Crystal, Space group, Method, Remark, Mixing energy relative to NiAl and NiMn in the Pm-3m structure [meV per atom]
cubic Al3MnNi4, Im-3m, WC, not the ground state; doubtful: it includes the strain energy of another functional's geometry, -16.77